Within r2SCAN, diffusion of interstitial hydrogen in NiSi2 (space group No. 225) (at the highest saddle for diffusion in three dimensions, H next to 2 Si and 2 Ni) is found to have a lower vibrational energy ħω of H perpendicular to the migration path (host atoms fixed) of 65 meV and a higher H vibrational frequency ħω normal to the jump path in a rigid host lattice of 211 meV.